transition-state theory on rev-vdW-DF2//r²SCAN+rVV10 (no better than guessing on published processes) run on Ru(0001), with a quarter layer of O in hcp hollows (2×2) versus methylated amorphous SiO2 (a model of SiOCH), with 2.8 Si-CH3 and 1.4 OH per nm², initial uptake of tricarbonyl(2,3-dimethylbutadiene)ruthenium with no inhibitor, precursor partial pressure 10 Pa (remark: this method missed its lab check on sticking probabilities; first steps on ideal surfaces, not a film's selectivity; one patch of a glass that a learned potential made; the limits are for a further step that takes 1 s or no time; the slab may have a lower form; this approach missed its lab check on selectivity; uptake on O-covered Ru may be too high; uptake on SiOCH may be too low) finished: lower limit of log10 of the uptake rate on O-covered Ru over that on SiOCH (250 °C) = 12.6, lower limit of log10 of the uptake rate on O-covered Ru over that on SiOCH (350 °C) = 11.6, upper limit of log10 of the uptake rate on O-covered Ru over that on SiOCH (250 °C) = 15, upper limit of log10 of the uptake rate on O-covered Ru over that on SiOCH (350 °C) = 14